Calculated properties

With LAK with a full core hole on r²SCAN geometries, we obtain for an O atom (of a hydroxyl; neighbours Zn at 2.11 Å (which has 4 O), In at 2.24 Å (5 O), Zn at 2.25 Å (4 O); H at 0.975 Å; 0.98 Å from the defect) at interstitial H (charge +1; as a hydroxyl; nearest metals Zn at 2.4 Å, Zn at 2.4 Å, Ga at 2.7 Å, In at 2.9 Å and Zn at 3.4 Å) in amorphous InGaZnO4 of low density (4.75 g/cm³) (1 eV broadening, energy scale calibrated to ZnO's measured peak) (remark: such values missed their lab check; a learned potential made the glass) an O K-edge absorption threshold (taken at a cross-section of 0.25 Mb) of 533.28 eV, an O K-edge XAS intensity-weighted average energy (IWAE, 528–548 eV) of 538.94 eV, an energy of the 1st of 3 peaks in the oxygen K-edge X-ray absorption spectrum of 535.9 eV, an O K-edge absorption peak energy (2nd of 3 peaks) of 538.7 eV and an O K-edge XANES peak position (peak 3 of 3) of 540.5 eV.
Calculations on an ordered monolayer of the carboxylic acid C11H5F17O2 (R-COOH → RCOO* + ½ H2, R = 1H,1H,2H,2H-perfluorodecyl) on pristine (0001) facet of Ru with r²SCAN+rVV10 on rev-vdW-DF2 geometries (remark: not checked against measurements; a small difference, which magnifies errors) yield a grafting energy per additional molecule between grafting densities of 2.27 and 2.65 nm⁻² (negative = favourable) of -3.4 eV and a grafting energy per additional molecule between grafting densities of 2.65 and 3.17 nm⁻² (negative = favourable) of -2.2 eV.